Simulation summary

1. ZrSiO4 in P2: PBE mean distance from the Zr site to its 4 nearest neighbours 1.964 Å
2. Ge2N8Si3Zr in Pm: PBEsol mean distance from the Zr site to its 4 nearest neighbours 2.002 Å
3. magnesium zirconium trioxide (MgZrO3) in C2/m: PBE mean distance from the Zr site to its 4 nearest neighbours 1.980 Å